Simulation summary

Ru₄Al₇Sb (space group P1̄), two widely spaced dopants by GAM (remark: doubtful: it includes the strain energy of another functional's geometry) -> interaction energy of the pair (negative for attraction) -0.524 eV
Ag₇Cu (space group Cmmm) by r2SCAN meta-GGA -> volume 17 Å³/atom